Calculated properties

the free ion's multiplets run on Tm2TeS2 [Immm] finished: free f ion's effective moment at 300 K = 7.6 μB
the free ion's multiplets run on Ce2N2BrCl [P4mm] finished: free f ion's effective moment at 300 K = 0.00 μB
the free ion's multiplets run on C15 Pt2Gd finished: free f ion's effective moment at 300 K = 7.9 μB
the free ion's multiplets run on EuF3 [P63/mmc] finished: free f ion's effective moment at 300 K = 3.1 μB
the free ion's multiplets run on CeNiSi [I41md] finished: free f ion's effective moment at 300 K = 2.6 μB
the free ion's multiplets run on InAu2Np [Fm-3m] finished: free f ion's effective moment at 300 K = 2.9 μB
the free ion's multiplets run on ZrCeSb [I4/mmm] finished: free f ion's effective moment at 300 K = 2.6 μB
the free ion's multiplets run on AuBe5-type Ni5U finished: free f ion's effective moment at 300 K = 3.7 μB